Simulation summary

## F2Ge2Ho3LiO8 [C2/c, No. 15], substitutional aluminum on the germanium site
r2SCAN with HSE06 band edges results
remark: 4f levels left out
(0/-) charge transition level above the VBM: 1.28 eV
(0/-) charge transition level below the CBM: 4.89 eV

## CoPW [Pnma, No. 62], dilute Ir impurity
r²SCAN results
remark: it replaces Co
ΔH_soln (at solute saturation): 0.98 eV
relaxation volume ΔV_rel: 6.0 Å³ per solute atom

## AsAuS [Pca2_1, No. 29], substitutional nitrogen on the sulfur site
r2SCAN+rVV10 with HSE06 band edges results
(0/-) charge transition level above the VBM: 0.31 eV
(0/-) charge transition level below the CBM: 0.54 eV

## C6HfZr5 [C2/m, No. 12], (010) face, Zr2C2 termination above HfZrC2
r²SCAN results
isotropic part of the surface stress tensor (positive for tension): 1.5 N/m

## Co3Si [P6_3/mmc, No. 194], (0001) face, Co3Si termination above Co3Si
r²SCAN results
atom-projected moment m of the Co atoms closest to the surface: 1.83 μ_B

## Ca2O8Zr3 [C2/m, No. 12], zirconium-on-calcium antisite
r2SCAN with HSE06 band edges results
remark: further charges may be stable
emission FWHM at room temperature for hole capture in charge state +1: 0.61 eV

## Sr2Mn(PO4)(P2O7) [P21/c], (001) surface, ending in half a plane of O over half a plane of O and P
r2SCAN+U results
perpendicular relaxation of the outermost oxygen atoms away from the slab's central plane: -0.18 Å

## Fe2Sc3Si3 [Cmcm, No. 63], (001) face, Sc termination above Fe and, on the other side, ScSi termination above Sc
r²SCAN results
mean surface energy γ: 1.66 J/m^2
mean tensile surface stress τ (in-plane average): 0.8 N/m